DFT results

[r2SCAN] B2 ruthenium aluminide (Pm-3m), -1.5% biaxial strain in the (110) plane: density of states within about 0.2 eV of the Fermi level = 0.735 states/eV per atom, mean Fermi velocity = 5.921 10⁵ m/s, energy relative to the unstrained cell = 8.277 meV/atom, mean in-plane stress, positive in tension = -6.914 GPa
[PBEsol] AuBPAs (Pmm2): density of states within about 0.2 eV of the Fermi level = 0.196 states/eV per atom, mean Fermi velocity = 7.388 10⁵ m/s, shear modulus (Hill average) = 62.81 GPa, Young's modulus (Hill average) = 160.8 GPa, Drude plasma energy (mean over directions) = 4.254 eV, resistivity times mean free path, ρλ (mean over directions) = 20.75 10⁻¹⁶ Ω m²
[r2SCAN] Nb3TiRh2 (P4mm): density of states within about 0.2 eV of the Fermi level = 0.904 states/eV per atom
[PBEsol+SOC] Co2Ni4In2BC (I4/mmm): density of states within about 0.2 eV of the Fermi level = 0.670 states/eV per atom, largest spin moment on one atom = 0.515 μB, largest orbital moment on one atom, in size = 0.043 μB
[r2SCAN] LaY2In (P4/mmm): density of states within about 0.2 eV of the Fermi level = 0.979 states/eV per atom, mean Fermi velocity = 3.164 10⁵ m/s, shear modulus (Hill average) = 25.40 GPa, Young's modulus (Hill average) = 62.43 GPa, elastic constant C11 = 67.98 GPa, elastic constant C12 = 18.86 GPa
[r2SCAN+SOC] Ti4IrAg (P4/mmm), at 4 GPa: density of states within about 0.2 eV of the Fermi level = 0.481 states/eV per atom
[WC] V2MoCr (F-43m), +3% biaxial strain in the (001) plane: density of states within about 0.2 eV of the Fermi level = 0.928 states/eV per atom, mean Fermi velocity = 4.630 10⁵ m/s
[HSE06] Ti3Pd (I4/mmm): density of states within about 0.2 eV of the Fermi level = 1.077 states/eV per atom, mean Fermi velocity = 2.574 10⁵ m/s